First-principles data

Q: What does PET-MAD-S 1.6+D3(BJ) (machine-learned potential) give for Sc2AsPSe8 [P1]?
A: The G_Hill is 16.76 GPa, the VRH Young's modulus is 42.76 GPa and the Poisson's ratio from the Hill-averaged bulk and shear moduli is 0.276.